Calculated properties

crystal	symmetry	case	theory	result
Hf₂TiSnS₈	#10	-	r²SCAN+D3(BJ)	average distance from S to its 3 nearest neighbors 2.518 Å
2H-WTe2	P63/mmc	sheet, 3 layers	LDA	CBM depth below vacuum 3.94 eV